Compound, Case, Theory, Remark, Result
unsupported (111) nanosheet comprising 5 cationic layers of m-HfO2 (P21/c), "2×1 surface cell, no adsorbates", r2SCAN+rVV10, not checked against measurements, surface formation energy (mean of both faces) 1.73 J/m^2; relative energy with the bulk monoclinic (P21/c) phase set to zero 524.6 meV per cation; vacuum-level difference ΔE_vac between the two sides (absolute value) 0.00 eV
unsupported 6-cation-layer (001) slab cleaved from ferroelectric o-ZrO2 (Pca21), "polar c axis, OH⁻ groups added to the positive face and H⁺ ions to the negative face, 1 of each per 27 Å² surface cell", LDA on r2SCAN+rVV10 geometries, not checked against measurements, "surface formation energy (mean of both faces, relative to the crystal and free H2O at 0 K) 1.25 J/m^2; excess energy over the bulk monoclinic (P21/c) polymorph and free H2O molecules at 0 K 388.1 meV per cation; ΔE_bulk of the parent phase relative to the m-phase (P21/c) 40.1 meV per cation"
unsupported 6-cation-layer (101) slab cleaved from ferroelectric o-Hf0.5Zr0.5O2 (Pca21), "c as the polar axis, Hf layers alternating with Zr layers, 37 Å² surface cell with 3 H2O added to each side and 1 H⁺ removed from the positive side and placed on the negative side", HSE06 on r2SCAN+rVV10 geometries, not checked against measurements, "surface formation energy (mean of both faces, relative to the crystal and free H2O at 0 K) -0.04 J/m^2; excess energy over the bulk monoclinic (P21/c) polymorph and free H2O molecules at 0 K 51.9 meV per cation; ΔE_bulk of the parent phase relative to the m-phase (P21/c) 66.5 meV per cation; ΔE_ads per cell for H2O on the clean film (negative for exothermic adsorption) -7.996 eV"